| Crystal | Case | Method | Remark | Result |
|---|---|---|---|---|
| amorphous InZnO_x (In/Zn = 2/1) | O atom (bonded to 3 In and 1 Zn at 2.09 to 2.20 Å), defect-free quenched configuration #6 | LAK on r2SCAN geometries | such values missed their lab check; a learned potential made the glass | nuclear quadrupole coupling constant C_Q of ¹⁷O 2.77 MHz |
| amorphous oxide with a metal composition of In:Ga:Zn = 10:1:1 | O atom (bonded to 4 In; 3.26 Å from the defect) at interstitial H (charge +1; as a hydroxyl; nearest metals In at 2.5 Å, In at 2.6 Å, In at 2.6 Å, In at 2.8 Å and In at 3.1 Å) | r2SCAN meta-GGA | such values missed their lab check; a learned potential made the glass; includes a lasting rearrangement of the glass | nuclear quadrupole coupling constant C_Q of ¹⁷O 4.13 MHz; asymmetry parameter of the nuclear quadrupole interaction 0.21 |
| amorphous GaZnO_x (Ga/Zn = 1/5) | O atom (bonded to 1 Ga and 3 Zn; 3.56 Å from the defect) at an O vacancy (charge 0; the missing O was bonded to 1 Ga and 3 Zn; nearest metals Ga at 1.4 Å, Zn at 1.7 Å, Zn at 2.0 Å, Zn at 2.3 Å and Zn at 3.4 Å) | r2SCAN meta-GGA | such values missed their lab check; a learned potential made the glass | nuclear quadrupole coupling constant C_Q of ¹⁷O 2.88 MHz; asymmetry parameter of the nuclear quadrupole interaction 0.41 |
| amorphous InGaO_x (In/Ga = 3/1) | O atom (bonded to 3 In and 1 Ga; 2.90 Å from the defect) at an O vacancy holding one H (charge +1; as H on metal; the missing O was bonded to 2 In and 2 Ga; nearest metals Ga at 1.9 Å, In at 2.3 Å, Ga at 2.4 Å, In at 2.5 Å and Ga at 3.4 Å) | r2SCAN meta-GGA | such values missed their lab check; a learned potential made the glass; the structure isn't a minimum in HSE06; includes a lasting rearrangement of the glass | nuclear quadrupole coupling constant C_Q of ¹⁷O 3.11 MHz; asymmetry parameter of the nuclear quadrupole interaction 0.67 |
| amorphous oxide with a metal composition of In:Ga:Zn = 2:3:1 | O atom (bonded to 1 In and 3 Ga; 3.46 Å from the defect) at an O vacancy (charge +2; the missing O was bonded to 1 In, 2 Ga and 1 Zn; nearest metals Zn at 2.2 Å, Ga at 2.3 Å, Ga at 2.3 Å, In at 2.5 Å and Ga at 3.3 Å) | r2SCAN meta-GGA | such values missed their lab check; a learned potential made the glass; includes a lasting rearrangement of the glass | nuclear quadrupole coupling constant C_Q of ¹⁷O 3.48 MHz; asymmetry parameter of the nuclear quadrupole interaction 0.79 |
| amorphous oxide with a metal composition of In:Ga:Zn = 3:2:1 | O atom (bonded to 4 In; 3.33 Å from the defect) at interstitial H (charge +1; as a hydroxyl; nearest metals In at 2.5 Å, In at 2.5 Å, In at 2.6 Å, In at 3.1 Å and Ga at 3.3 Å) | r2SCAN meta-GGA | such values missed their lab check; a learned potential made the glass | nuclear quadrupole coupling constant C_Q of ¹⁷O -1.79 MHz; asymmetry parameter of the nuclear quadrupole interaction 0.53 |
| amorphous oxide with a metal composition of In:Ga:Zn = 2:1:3 | O atom (bonded to 1 Ga and 2 Zn; 1.79 Å from the defect) at interstitial H (charge -1; as a hydroxyl; nearest metals Zn at 2.4 Å, Ga at 2.4 Å, Zn at 2.4 Å, Zn at 2.7 Å and Ga at 3.1 Å) | HSE06 on r2SCAN geometries | such values missed their lab check; a learned potential made the glass; it may ionize in a larger cell; metals trap two of the electrons, and in HSE06 such forms are almost never as stable as charge +1 | nuclear quadrupole coupling constant C_Q of ¹⁷O 3.44 MHz |
| amorphous InZnO_x (In/Zn = 1/1) | O atom (bonded to 3 In and 1 Zn at 1.95 to 2.32 Å), defect-free quenched configuration #5 | r2SCAN with semicore states | such values missed their lab check; a learned potential made the glass | nuclear quadrupole coupling constant C_Q of ¹⁷O 2.97 MHz |
| amorphous InZnO_x (In/Zn = 5/1) | O atom (bonded to 4 In; 3.07 Å from the defect) at an O vacancy (charge 0; the missing O was bonded to 4 In; nearest metals In at 1.9 Å, In at 2.3 Å, In at 2.5 Å, In at 2.7 Å and Zn at 3.1 Å) | r2SCAN meta-GGA | such values missed their lab check; a learned potential made the glass; it may ionize in a larger cell | nuclear quadrupole coupling constant C_Q of ¹⁷O 2.79 MHz; asymmetry parameter of the nuclear quadrupole interaction 0.75 |
| amorphous oxide with a metal composition of In:Ga:Zn = 1:1:4 | O atom (bonded to 1 Ga and 2 Zn at 1.84 to 2.01 Å), defect-free quenched configuration #5 | LAK on r2SCAN geometries | such values missed their lab check; a learned potential made the glass | nuclear quadrupole coupling constant C_Q of ¹⁷O 5.01 MHz |
| amorphous InGaO_x (In/Ga = 1/2) | O atom (bonded to 2 In and 1 Ga; 3.10 Å from the defect) (the higher in coupling of 2 such) at an O vacancy holding one H (charge -1; as H on metal; the missing O was bonded to 1 In and 2 Ga; nearest metals Ga at 1.8 Å, In at 2.1 Å, Ga at 2.4 Å, In at 3.0 Å and Ga at 3.6 Å) | HSE06 on r2SCAN geometries | such values missed their lab check; a learned potential made the glass; it may ionize in a larger cell; metals trap two of the electrons, and in HSE06 such forms are almost never as stable as charge +1 | nuclear quadrupole coupling constant C_Q of ¹⁷O 5.40 MHz |
| amorphous Ga2O3 | O atom (bonded to 3 Ga; 3.84 Å from the defect) at interstitial H (charge -1; as a hydroxyl; nearest metals Ga at 2.4 Å, Ga at 2.5 Å, Ga at 2.7 Å, Ga at 3.3 Å and Ga at 3.3 Å) | r2SCAN meta-GGA | such values missed their lab check; a learned potential made the glass; metals trap two of the electrons; includes a lasting rearrangement of the glass | nuclear quadrupole coupling constant C_Q of ¹⁷O 6.74 MHz; asymmetry parameter of the nuclear quadrupole interaction 0.32 |